Calculated properties

Calculations on the gas-phase reaction SeI2 + H2O → SeI(OH) + HI with transition-state theory on r²SCAN-D4//PBE0-D3(BJ) (remark: not checked against measurements; the barrier from the reactants' complex may be much higher) yield a log10 of the pseudo-first-order rate constant in s⁻¹ at 100 Pa of co-reactant and 200 °C of -9.1, a log10 of the pseudo-first-order rate constant in s⁻¹ at 100 Pa of co-reactant and 300 °C of -7.1 and a log10 of the pseudo-first-order rate constant in s⁻¹ at 100 Pa of co-reactant and 400 °C of -5.6.
Calculations on the gas-phase reaction HfCp(NMe2)3 + HF → HfCpF(NMe2)2 + HNMe2 with transition-state theory on r²SCAN-D4//PBE0-D3(BJ) (remark: not checked against measurements; the reactants first form a complex; the barrier from the reactants' complex may be much higher) yield a log10 of the pseudo-first-order rate constant in s⁻¹ at 100 Pa of co-reactant and 300 °C of 6.9 and a log10 of the pseudo-first-order rate constant in s⁻¹ at 100 Pa of co-reactant and 400 °C of 6.1.